DFT results

[RPBE] Fe-Co-Ni compound Fe5Co4Ni (Cmmm): density of states within about 0.2 eV of the Fermi energy = 0.880 states/eV per atom, spin polarization P close to the Fermi level = -68.93 %, maximum site-projected spin moment = 2.778 μB
[optB88-vdW] Sr-Ir compound SrIr2 (Fd-3m), [111] axis strained uniaxially by -2.4% (remark: doubtful: the average over energy may be far from the value at the Fermi level itself, and can even change the other way): density of states within about 0.2 eV of the Fermi energy = 1.024 states/eV per atom
[r²SCAN+rVV10] TaMoSTe3 (P3m1), [1-100], [0001] shear strain component = +2.25%: density of states within about 0.2 eV of the Fermi energy = 0.570 states/eV per atom
[TPSS] Ag-Cu compound Ag2Cu3 (R-3m), [1-100], [0001] shear strain component = +1.12%: density of states within about 0.2 eV of the Fermi energy = 0.285 states/eV per atom